DFT results

Pb$_{3}$GeSe$_{4}$ in P4/mmm, #123 / PET-OMat-S (machine-learned potential) / Voigt–Reuss–Hill shear modulus: 23.91 GPa / VRH Young's modulus: 61.63 GPa / C$_{11}$: 80.54 GPa / C$_{12}$: 52.03 GPa / C$_{13}$: 14.43 GPa / C$_{33}$: 114.8 GPa
γ-CuBr in F$\bar{4}$3m, #216, pressurized to 2 GPa / PBEsol / Voigt–Reuss–Hill shear modulus: 11.43 GPa / VRH Young's modulus: 32.38 GPa / C$_{11}$: 73.26 GPa / C$_{12}$: 61.08 GPa / C$_{44}$: 17.39 GPa; vs experimental value: CuBr (F-43m) at ambient pressure: C11 43.5 GPa, C12 34.9 GPa, C44 14.7 GPa
La$_{2}$Zr$_{2}$BiPb in Imma, #74 / PET-MAD-S 1.6 (machine-learned potential) / Voigt–Reuss–Hill shear modulus: 27.46 GPa / VRH Young's modulus: 71.35 GPa / maximum zone-centre vibrational frequency of the computational cell: 177.1 cm^-1 / enthalpy of mixing ΔH$_{mix}$ from the P4/nmm end members LaZrBi and LaZrPb: -2.589 meV per atom / Hill-averaged Poisson ratio: 0.299 / speed of sound (longitudinal, polycrystalline): 3.413 km s⁻¹
Cd2Hg2SeTe3 in Pmm2 / Stillinger-Weber (force field) / Voigt–Reuss–Hill shear modulus: 18.43 GPa / VRH Young's modulus: 48.61 GPa / Hill-averaged Poisson ratio: 0.319 / speed of sound (longitudinal, polycrystalline): 3.146 km s⁻¹ / polycrystalline transverse sound velocity: 1.623 km s⁻¹ / Debye temperature derived from elastic moduli: 169.9 K
HfNbFe in Imma, #74 / PET-OMat-S (machine-learned potential) / Voigt–Reuss–Hill shear modulus: 58.37 GPa / VRH Young's modulus: 157.2 GPa / Hill-averaged Poisson ratio: 0.347 / speed of sound (longitudinal, polycrystalline): 4.819 km s⁻¹ / polycrystalline transverse sound velocity: 2.334 km s⁻¹ / Debye temperature derived from elastic moduli: 304.3 K
ordered InP$_{0.2}$As$_{0.6}$Sb$_{0.2}$ in Imm2, #44 / PBEsol / Voigt–Reuss–Hill shear modulus: 25.27 GPa / VRH Young's modulus: 65.61 GPa / Hill-averaged Poisson ratio: 0.298 / calculated Vickers hardness (empirical relation): 3.815 GPa / speed of sound (longitudinal, polycrystalline): 4.006 km s⁻¹ / polycrystalline transverse sound velocity: 2.147 km s⁻¹
ordered CaOBr$_{0.75}$Cl$_{0.25}$ in Cm, #8 / MACE-MPA-0+D3(BJ) (machine-learned potential) / Voigt–Reuss–Hill shear modulus: 14.72 GPa / VRH Young's modulus: 37.04 GPa / maximum zone-centre vibrational frequency of the computational cell: 960.5 cm^-1 / enthalpy of mixing ΔH$_{mix}$ from the C2/m end members CaOCl and CaOBr: 1.138 meV per atom / Hill-averaged Poisson ratio: 0.258
Ag$_{2}$SeI$_{4}$ in I4/m, #87 / MACE-MPA-0 (machine-learned potential) / Voigt–Reuss–Hill shear modulus: 5.12 GPa / VRH Young's modulus: 11.66 GPa / C$_{11}$: 12.94 GPa / C$_{12}$: -3.71 GPa / C$_{13}$: 4.37 GPa / C$_{33}$: 19.56 GPa